With r2SCAN, we obtain for an In atom (with a share of the trapped electrons; neighbours O at 2.15, 2.27 and 2.28 Å; nearest metal In at 3.06 Å; 2.64 Å from the defect) at interstitial H (charge -1; as a hydroxyl; nearest metals Ga at 2.3 Å, Zn at 2.4 Å, In at 2.6 Å, Zn at 2.9 Å and In at 3.0 Å) in amorphous InGaZnO4 of low density (4.75 g/cm³) (remark: not checked against measurements; a learned potential made the glass; metals trap two of the electrons, and in HSE06 such forms are almost never as stable as charge +1; without the cell's charged background, about 0.2 eV higher per unit of positive charge; with the core hole its sign may differ) an initial-state In 1s binding-energy shift (relative to its element's mean in the defect-free film) of 0.08 eV and an initial-state In 1s binding-energy shift (relative to the same atom without the defect) of -0.14 eV.